First-principles data

[DD-r2SCANH with spin-orbit coupling] Au3ScCl6 in R-3: theoretical band gap = 3.17 eV
[PBEsol, from the optical spectrum] Hg3Mg5Sb in P63/mcm, wavelength: 300, thickness: 10: plasma energy of the free electrons = 4.89 eV